Calculated properties

## tetragonal Cr2Ta5V (I4/mmm, #139), (110)-plane biaxial strain: +3%
MACE-MPA-0 (machine-learned potential) results
volume per atom: 17 Å3/atom